Simulation summary

| Formula | Symmetry | Theory | Volume [A^3/atom] |
|---|---|---|---|
| Cu<sub>6</sub>LuN<sub>8</sub> | Fm-3m | DFT (PBEsol) | 12 |
| Sb<sub>2</sub>SSe<sub>2</sub> | R3m | r²SCAN+D3(BJ) | 26 |